{"formula": "monoclinic Ga₂MnSe₂S₂", "sg": "C2, no. 5", "xc": "r2SCAN meta-GGA", "electron mass 13° off the c-axis [mₑ]": 0.96, "effective electron mass at 13° to the a* axis [mₑ]": 1.9, "electron effective mass along [010] [mₑ]": 2.2}
{"formula": "monoclinic MoSbO₅", "sg": "P2₁/c, no. 14", "xc": "r²SCAN+U", "me* (16° from [100]) [mₑ]": 2.1, "electron effective mass along [010] [mₑ]": 3.4, "effective electron mass at 16° to the ab-plane normal [mₑ]": 3.9}
{"formula": "monoclinic PuSrGeO₅", "sg": "C2/c, no. 15", "xc": "r2SCAN meta-GGA", "electron mass 4° off the c-axis [mₑ]": 4.2, "effective electron mass at 4° to the a* axis [mₑ]": 9.6}
{"formula": "orthorhombic GaNiLa₂Se₅", "sg": "Cmc2₁, no. 36", "xc": "r2SCAN meta-GGA", "electron m* (∥ a) [mₑ]": 0.34, "electron effective mass along c [mₑ]": 0.97, "electron effective mass along [010] [mₑ]": 12}
{"formula": "CaLaAgFeO6", "sg": "Pc", "xc": "r²SCAN+U", "effective electron mass at 5° to the ab-plane normal [mₑ]": 1.1, "electron effective mass along [010] [mₑ]": 4.3, "me* (5° from [100]) [mₑ]": 8.7}
{"formula": "KFeIrO6", "sg": "C2", "xc": "r²SCAN+U", "electron m* (∥ a) [mₑ]": 2.9, "electron effective mass along [010] [mₑ]": 5.2}
{"formula": "monoclinic ordered AuAlSe₀.₅S₁.₅", "sg": "C2, no. 5", "xc": "r2SCAN meta-GGA", "effective electron mass at 4° to the ab-plane normal [mₑ]": 0.31, "me* (4° from [100]) [mₑ]": 0.37, "electron effective mass along [010] [mₑ]": 0.62}
{"formula": "Zn2(O2)F4", "sg": "Cm", "xc": "r²SCAN+rVV10", "electron m* (∥ a) [mₑ]": 3.2, "electron effective mass along [010] [mₑ]": 7.2}
{"formula": "rhombohedral Cs₂HfB₂O₆", "sg": "R3̄m, no. 166", "xc": "r²SCAN+rVV10", "effective mass of electrons in the (001) plane [mₑ]": 0.77, "electron effective mass along c [mₑ]": 1.2}
{"formula": "delafossite CuCoO2", "sg": "R-3m", "xc": "r²SCAN+U", "effective mass of electrons in the (001) plane [mₑ]": 0.92, "electron effective mass along c [mₑ]": 0.74}
{"formula": "orthorhombic ZrCuFrS₃", "sg": "Cmcm, no. 63", "xc": "r2SCAN meta-GGA", "electron m* (∥ a) [mₑ]": 0.33, "electron effective mass along [010] [mₑ]": 7.8, "electron effective mass along c [mₑ]": 8.3}
{"formula": "triclinic VSn₂RbBr₈", "sg": "P1̄, no. 2", "xc": "r²SCAN+U+rVV10", "electron effective mass me* at 14° to [11̄1̄] [mₑ]": 6.8, "effective electron mass at 25° to the a* axis [mₑ]": 7.9, "electron effective mass me* at 20° to [011̄] [mₑ]": 18}
{"formula": "Ca2PbSnTe4", "sg": "I4/mmm", "xc": "r²SCAN+rVV10", "effective mass of electrons in the (001) plane [mₑ]": 0.13, "electron effective mass along c [mₑ]": 0.66}
{"formula": "NaYb2OsO6", "sg": "Pmn21", "xc": "r2SCAN meta-GGA", "electron effective mass along c [mₑ]": 9.1, "electron effective mass along [010] [mₑ]": 21, "electron m* (∥ a) [mₑ]": 27}
{"formula": "monoclinic C₁₂H₁₆Cs₂N₁₂O₁₆Zn", "sg": "C2/m, no. 12", "xc": "r²SCAN+rVV10", "effective electron mass at 3° to the a* axis [mₑ]": 1.2, "electron mass 3° off the c-axis [mₑ]": 4.8, "electron effective mass along [010] [mₑ]": 19}
{"formula": "hexagonal ordered K₂NaAs₀.₅P₀.₅", "sg": "P6̄m2, no. 187", "xc": "r²SCAN+rVV10", "effective mass of electrons in the (001) plane [mₑ]": 0.17, "electron effective mass along c [mₑ]": 0.19}